Compound & Space group & Theory & Mean atomic volume [Å3/atom] \\
\hline
RbPb$_{2}$F$_{5}$ & I4/mmm, No. 139 & vdW-DF3-opt2 & 18.4 \\